Calculated properties

compound, symmetry, functional, result
trigonal Y₃HfAl₈, P3m1, r2SCAN, NN Al–Al separation 2.66 Å; closest Hf–Al contact distance 3.15 Å; closest Y–Al contact distance 3.17 Å
tetragonal Y₅Rh₄Cu, P4/mmm, r2SCAN, closest Y–Rh contact distance 2.95 Å; closest Y–Cu contact distance 3.01 Å
monoclinic Ca₃Pd₃Sn₈, C2/m, r2SCAN, closest Pd–Sn contact distance 2.65 Å; closest Ca–Sn contact distance 3.25 Å
cubic Cs₂SBr₆, Fm3̄m, r2SCAN+rVV10, closest S–Br contact distance 2.51 Å; closest Cs–Br contact distance 3.74 Å
Y12Co5Ge, Immm, r2SCAN, NN Co–Co separation 2.16 Å; closest Y–Co contact distance 2.76 Å; closest Y–Ge contact distance 3.33 Å
cubic Y₄Co₇Sn₆, Im3̄m, r2SCAN, closest Co–Sn contact distance 2.67 Å; closest Y–Co contact distance 3.05 Å
Y8Ge3Se3S, R-3m, r2SCAN+rVV10, closest Y–Ge contact distance 2.83 Å; closest Y–S contact distance 2.85 Å; closest Y–Se contact distance 2.92 Å
hexagonal Rb₃Nb₂Br₉, P6₃/mmc, r2SCAN+rVV10, closest Nb–Br contact distance 2.60 Å; closest Rb–Br contact distance 3.57 Å